Simulation summary

| compound | space group | case | theory | remark | result | measured |
|---|---|---|---|---|---|---|
| HgS | P63mc | - | PBEsol+D3 | - | lowest optical phonon frequency at Γ (imaginary shown as negative) 12.81 cm^-1 | - |
| Ni3Cu3Sn2 | Pm, #6 | -2% [001] uniaxial strain | PBE | - | mean atomic volume 13.6 Å3/atom | - |
| TiVSi4 | Amm2, #38 | -2.4% equibiaxial strain in (010) | PBEsol | - | lattice parameter a 3.467 angstrom; lattice parameter b 3.525 angstrom; lattice parameter c 12.70 angstrom; crystal density 4.518 g/cc; ⟨dNN⟩ 2.454 angstrom; distance from silicon to the closest atom in its first coordination shell 2.372 angstrom | - |
| RuCoIrNiSi8 | Pmm2 | - | RPBE | - | electronic density of states near the Fermi level (within about 0.4 eV) 0.354 states/eV per atom | - |
| WMo2Si6 | C222, #21 | - | TPSS | - | mean atomic volume 13.3 Å3/atom | - |
| TiNb2Si6 | C222, #21 | - | PBEsol | - | mean atomic volume 14.2 Å3/atom | - |
| MoC | P63/mmc, #194 | - | PET-OMat-S (machine-learned potential) | - | mean atomic volume 12.0 Å3/atom | - |
| SnTi2O6 | C222 | - | LDA | - | electron band mass 1.70 m_0 | - |
| cubic perovskite RbSnI3 | - | - | PBE+SOC | - | compression modulus 15 GPa | - |
| CuS | - | sheet | PBEsol | - | vacuum work function 5.78 eV | - |
| EuCo2Al9 | P6/mmm, #191 | - | PBE | - | net magnetic moment μ 0.58 μB/atom | - |
| InGaAsSb | R3m, #160 | +1.2% equibiaxial strain in (0001) | MACE-MPA-0 (machine-learned potential) | without LO-TO splitting | highest optical phonon frequency at Γ 201 cm^-1 | - |
| RbYCr2O6 | P4/mmm, #123 | -3.6% [100] uniaxial strain | LDA | doubtful: it includes the strain energy of another functional's geometry | total energy per atom referenced to zero strain -1.405 meV atom⁻¹ | - |
| rock-salt GaN | Fm-3m, #225 | - | revPBE | doubtful: it includes the strain energy of another functional's geometry | energy relative to wurtzite 496.6 meV atom⁻¹ | - |
| PtCu | R-3m, #166 | - | PBE | - | mean atomic volume 14.0 Å3/atom | - |
| AgLi7O4 | Cm, #8 | - | rev-vdW-DF2 | - | theoretical lowest direct bandgap 2.129 eV | - |
| SnGeSi2O8 | Immm | - | HSE06@PBE | - | theoretical energy band gap 4.04 eV | - |
| RuMo2Si6 | P-3m1, #164 | with the lattice vectors of RuCo2Si6 | PBEsol | - | electronic density of states near the Fermi level (within about 0.2 eV) 0.646 states/eV per atom | - |
| SiC7 | P-43m, #215 | +2.4% equibiaxial strain in (001) | HSE06 | - | theoretical energy band gap 3.11 eV | - |
| TiAl | P4/nmm | +2% uniaxial strain along [110] | PBEsol | - | electronic density of states near the Fermi level (within about 0.2 eV) 0.939 states/eV per atom; σ_uniaxial (tensile > 0) 1.584 GPa | - |
| Ba3RuMn2O9 | R3m, #160 | - | PBE | - | theoretical energy band gap 0.00 eV | - |
| Fe4SiO7 | P3 | - | r²SCAN | - | theoretical lowest unoccupied minus highest occupied band energy on the Brillouin-zone sampling grid (can exceed the band gap, 0 if smaller than 0.1 eV) 0.00 eV | - |
| wurtzite AlSb | P63mc | - | PBE | - | theoretical energy band gap 0.93 eV | AlSb (F-43m): band gap = 1.65 eV (300 K) |
| Ge2Au2Te5 | P-3m1, #164 | P-3m1 configuration, 14% heteroatomic pairs | rVV10 | - | crystal density 7.757 g/cc; ⟨dNN⟩ 2.858 angstrom; lattice parameter a 4.194 angstrom; lattice parameter c 33.08 angstrom | - |